According to scalar-relativistic MP2, the isolated neutral Cl–Os diatomic system (lowest electronic state found, spin-unrestricted) (remark: unlike r2SCAN's) has a net number of unpaired spins (1.5 Å apart) of 1. According to scalar-relativistic r2SCAN, the isolated neutral Ar–W diatomic system (lowest electronic state found, spin-unrestricted) has a net number of unpaired spins (0.3 Å apart) of 2, a net number of unpaired spins (0.35 Å apart) of 2, a net number of unpaired spins (0.4 Å apart) of 2, a net number of unpaired spins (0.45 Å apart) of 2, a net number of unpaired spins (0.5 Å apart) of 2 and a net number of unpaired spins (0.6 Å apart) of 2. According to scalar-relativistic r2SCAN, the isolated neutral O–S diatomic system (lowest electronic state found, spin-unrestricted) has a net number of unpaired spins (0.1 Å apart) of 2, a net number of unpaired spins (0.125 Å apart) of 0.00, a net number of unpaired spins (0.15 Å apart) of 0.00, a net number of unpaired spins (0.2 Å apart) of 0.00, a net number of unpaired spins (0.25 Å apart) of 0.00 and a net number of unpaired spins (0.3 Å apart) of 0.00. At the scalar-relativistic r2SCAN level, the isolated neutral He–Tl diatomic system (lowest electronic state found, spin-unrestricted) shows a net number of unpaired spins (0.35 Å apart) of 3, a net number of unpaired spins (0.4 Å apart) of 3, a net number of unpaired spins (0.45 Å apart) of 3, a net number of unpaired spins (0.5 Å apart) of 3, a net number of unpaired spins (0.6 Å apart) of 3 and a net number of unpaired spins (0.7 Å apart) of 1. According to scalar-relativistic PBE0, the isolated neutral Lu–Hf diatomic system (lowest electronic state found, spin-unrestricted) (remark: unlike r2SCAN's) has a net number of unpaired spins (0.45 Å apart) of 3. According to scalar-relativistic CCSD(T), the isolated neutral K–Sc diatomic system (lowest electronic state found, spin-unrestricted) (remark: unlike r2SCAN's) has a net number of unpaired spins (0.25 Å apart) of 0.00. According to scalar-relativistic LDA, the isolated neutral Ti–Tl diatomic system (lowest electronic state found, spin-unrestricted) (remark: unlike r2SCAN's) has a net number of unpaired spins (1.6 Å apart) of 3. According to scalar-relativistic r2SCAN, an isolated pair of neutral Cd and Lu atoms (lowest electronic state found, spin-unrestricted) has a net number of unpaired spins (1.5 Å apart) of 3, a net number of unpaired spins (1.6 Å apart) of 3, a net number of unpaired spins (1.8 Å apart) of 3, a net number of unpaired spins (2 Å apart) of 3, a net number of unpaired spins (2.6 Å apart) of 1 and a net number of unpaired spins (2.8 Å apart) of 1. According to scalar-relativistic r2SCAN, the isolated neutral V–Sb diatomic system (lowest electronic state found, spin-unrestricted) has a net number of unpaired spins (0.25 Å apart) of 2, a net number of unpaired spins (0.35 Å apart) of 0.00, a net number of unpaired spins (0.45 Å apart) of 2, a net number of unpaired spins (0.5 Å apart) of 0.00, a net number of unpaired spins (0.6 Å apart) of 0.00 and a net number of unpaired spins (0.7 Å apart) of 0.00. According to scalar-relativistic Hartree-Fock, the isolated neutral Sr–Lu diatomic system (lowest electronic state found, spin-unrestricted) (remark: unlike r2SCAN's) has a net number of unpaired spins (0.4 Å apart) of 3, a net number of unpaired spins (0.8 Å apart) of 3, a net number of unpaired spins (0.9 Å apart) of 3, a net number of unpaired spins (1.1 Å apart) of 5, a net number of unpaired spins (1.2 Å apart) of 3 and a net number of unpaired spins (2.2 Å apart) of 1. According to scalar-relativistic ωB97M-V, the isolated neutral Ar–Sc diatomic system (lowest electronic state found, spin-unrestricted) (remark: unlike r2SCAN's) has a net number of unpaired spins (1 Å apart) of 3. According to scalar-relativistic LDA, the isolated neutral Mg–Ge diatomic system (lowest electronic state found, spin-unrestricted) (remark: unlike r2SCAN's) has a net number of unpaired spins (0.9 Å apart) of 0.00. At the scalar-relativistic MP2 level, the isolated neutral Cu–Ba diatomic system (lowest electronic state found, spin-unrestricted) (remark: unlike r2SCAN's) shows a net number of unpaired spins (0.45 Å apart) of 5 and a net number of unpaired spins (0.7 Å apart) of 1. At the scalar-relativistic r2SCAN level, the isolated neutral Pd–Ir diatomic system (lowest electronic state found, spin-unrestricted) shows a net number of unpaired spins (0.4 Å apart) of 5, a net number of unpaired spins (0.45 Å apart) of 3, a net number of unpaired spins (0.5 Å apart) of 1, a net number of unpaired spins (0.6 Å apart) of 3, a net number of unpaired spins (0.7 Å apart) of 3 and a net number of unpaired spins (0.8 Å apart) of 3. According to scalar-relativistic r2SCAN, the isolated neutral Ar–Kr diatomic system (lowest electronic state found, spin-unrestricted) has a net number of unpaired spins (1.1 Å apart) of 2, a net number of unpaired spins (1.2 Å apart) of 0.00, a net number of unpaired spins (1.3 Å apart) of 0.00, a net number of unpaired spins (1.4 Å apart) of 2, a net number of unpaired spins (1.5 Å apart) of 0.00 and a net number of unpaired spins (1.6 Å apart) of 0.00. According to scalar-relativistic r2SCAN, the isolated neutral Li–Ru diatomic system (lowest electronic state found, spin-unrestricted) has a net number of unpaired spins (1.5 Å apart) of 3, a net number of unpaired spins (1.6 Å apart) of 3, a net number of unpaired spins (1.8 Å apart) of 3 and a net number of unpaired spins (2 Å apart) of 3. At the scalar-relativistic r2SCAN level, the isolated neutral Xe–Ta diatomic system (lowest electronic state found, spin-unrestricted) shows a net number of unpaired spins (2.8 Å apart) of 5, a net number of unpaired spins (3 Å apart) of 3, a net number of unpaired spins (3.25 Å apart) of 3 and a net number of unpaired spins (3.5 Å apart) of 3. At the scalar-relativistic r2SCAN level, the isolated neutral As–Kr diatomic system (lowest electronic state found, spin-unrestricted) shows a net number of unpaired spins (1.3 Å apart) of 1, a net number of unpaired spins (1.4 Å apart) of 1, a net number of unpaired spins (1.5 Å apart) of 1, a net number of unpaired spins (1.6 Å apart) of 1, a net number of unpaired spins (1.8 Å apart) of 1 and a net number of unpaired spins (2 Å apart) of 1. According to scalar-relativistic r2SCAN, the isolated neutral F–Ta diatomic system (lowest electronic state found, spin-unrestricted) has a net number of unpaired spins (0.5 Å apart) of 0.00, a net number of unpaired spins (0.6 Å apart) of 0.00, a net number of unpaired spins (0.7 Å apart) of 0.00 and a net number of unpaired spins (0.8 Å apart) of 2. At the scalar-relativistic r2SCAN level, the isolated neutral Br–Kr diatomic system (lowest electronic state found, spin-unrestricted) shows a net number of unpaired spins (1.3 Å apart) of 1, a net number of unpaired spins (1.4 Å apart) of 1, a net number of unpaired spins (1.5 Å apart) of 1, a net number of unpaired spins (1.6 Å apart) of 1, a net number of unpaired spins (1.8 Å apart) of 1 and a net number of unpaired spins (2 Å apart) of 1. According to scalar-relativistic CCSD(T), the isolated neutral F–Nb diatomic system (lowest electronic state found, spin-unrestricted) (remark: less sure, as one determinant describes the pair poorly; unlike r2SCAN's) has a net number of unpaired spins (1.6 Å apart) of 2. According to scalar-relativistic MP2, the isolated neutral Si–Pd diatomic system (lowest electronic state found, spin-unrestricted) (remark: unlike r2SCAN's) has a net number of unpaired spins (0.5 Å apart) of 0.00, a net number of unpaired spins (0.7 Å apart) of 0.00 and a net number of unpaired spins (1.3 Å apart) of 0.00. According to scalar-relativistic r2SCAN, a system of two uncharged Cu atoms in free space (lowest electronic state found, spin-unrestricted) has a net number of unpaired spins (0.25 Å apart) of 2, a net number of unpaired spins (0.3 Å apart) of 2, a net number of unpaired spins (0.35 Å apart) of 0.00, a net number of unpaired spins (0.4 Å apart) of 0.00, a net number of unpaired spins (0.45 Å apart) of 0.00 and a net number of unpaired spins (0.5 Å apart) of 0.00. According to scalar-relativistic CCSD(T), an isolated pair of neutral Se and Nb atoms (lowest electronic state found, spin-unrestricted) (remark: less sure, as one determinant describes the pair poorly; unlike r2SCAN's) has a net number of unpaired spins (1.2 Å apart) of 1.